{"compound": "Cd4Zn3S6Se", "space_group": "R3m", "system": "+1% (0001) biaxial strain", "method": "SevenNet-l3i5 (machine-learned potential)", "elastic strain energy [meV atom⁻¹]": 1.364, "avg. in-plane stress (+ = tension) [GPa]": 0.901}
{"compound": "BaAl2SiSe6", "space_group": "P1", "system": "+1.2% (010) biaxial strain", "method": "DFT (PBEsol)", "elastic strain energy [meV atom⁻¹]": 1.285, "avg. in-plane stress (+ = tension) [GPa]": 0.648}
{"compound": "Al2BAs3", "space_group": "I-4m2", "system": "(001)-plane biaxial strain: +1.5%, cell clamped out of plane", "method": "SCAN+rVV10", "elastic strain energy [meV atom⁻¹]": 5.324, "avg. in-plane stress (+ = tension) [GPa]": 2.836}
{"compound": "Pt5Au", "space_group": "P4/mmm", "system": "+2.4% (001) biaxial strain", "method": "optB88-vdW", "remark": "doubtful", "elastic strain energy [meV atom⁻¹]": 7.014}
{"compound": "MgHg3S2Te2", "space_group": "R3m", "system": "+1% (0001) biaxial strain", "method": "PBEsol+D3(BJ)", "elastic strain energy [meV atom⁻¹]": 1.286, "avg. in-plane stress (+ = tension) [GPa]": 0.766}
{"compound": "InGa2P2Sb", "space_group": "Imm2", "system": "-1.5% uniaxial strain parallel to [010]", "method": "DFT (PBEsol)", "elastic strain energy [meV atom⁻¹]": 1.726, "applied uniaxial stress (σ > 0 for tension) [GPa]": -1.522}
{"compound": "rhombohedral Al4C3", "space_group": "R-3m", "system": "-1.5% uniaxial strain parallel to [1-100]", "method": "optB88-vdW", "elastic strain energy [meV atom⁻¹]": 2.341, "applied uniaxial stress (σ > 0 for tension) [GPa]": -4.375}
{"compound": "RbAg2AuS2", "space_group": "C2/m", "system": "+1.6% (010) biaxial strain", "method": "r²SCAN+rVV10", "elastic strain energy [meV atom⁻¹]": 1.147, "avg. in-plane stress (+ = tension) [GPa]": 0.426}
{"compound": "o-HfO2", "space_group": "Pca2_1", "system": "-2% (001) biaxial strain", "method": "DFT (PBEsol)", "elastic strain energy [meV atom⁻¹]": 13.60, "avg. in-plane stress (+ = tension) [GPa]": -10.19}
{"compound": "InS", "space_group": "Pnnm", "system": "-0.8% (001) biaxial strain", "method": "DFT (PBEsol)", "remark": "doubtful: it relaxed to a cell whose proportions differ from the given one's by over 8%", "elastic strain energy [meV atom⁻¹]": 1.040, "avg. in-plane stress (+ = tension) [GPa]": -0.792}
{"compound": "Cs2MgI2Cl2", "space_group": "I4/mmm", "system": "-0.75% uniaxial strain parallel to [100]", "method": "r2SCAN meta-GGA", "elastic strain energy [meV atom⁻¹]": 0.133, "applied uniaxial stress (σ > 0 for tension) [GPa]": -0.152}
{"compound": "TeO3", "space_group": "R-3c", "system": "-0.8% (10-10) biaxial strain", "method": "rMS-RPBEl", "elastic strain energy [meV atom⁻¹]": 1.529, "avg. in-plane stress (+ = tension) [GPa]": -2.113}